Cd3HgSSe2Te in Cm was studied in PET-OMat-S (machine-learned potential), where its volume per atom equals 31 Å³/atom.

Within DFT-HSE06, HgZn₂Te₃ in P3m1, No. 156 is found to have a volume per atom of 31 Å³/atom.